Simulation summary

When NaCo₂AuO₄ (space group P6̄m2) is calculated with r²SCAN+U, the formation energy is -1.17 eV per atom.